First-principles data

rev-vdW-DF2 predicts that the band of the antisymmetric C-H stretch of CH2 bonded to two C (mixed with the antisymmetric C-H stretch of CH2 bonded to C and Si; one mode per cell) at the reacting site after the step O-H* + Si(nPr)(OMe)3 → O-Si(nPr)(OMe)2* + MeOH on a-SiO2 surface at a coverage of 4.1 OH/nm² (1.5 nm² cell) (remark: one small patch, and a learned potential made the glass; the product may have lower forms) has an average length of the stretching bonds of 1.105 angstrom. rev-vdW-DF2 gives the band of the Ge-Si stretch of SiH3 bonded to Ge (mixed with the motion of the slab's own bonds; one mode per cell) at the reacting site after the step SiH3Cl(g) → SiH3* + Cl* (at the two atoms of one dimer (bare Ge and bare Ge)) on Si (001) (2×1 phase, H-capped elsewhere) (2.4 nm² cell) (remark: the product may have lower forms) an average length of the stretching bonds of 2.395 angstrom.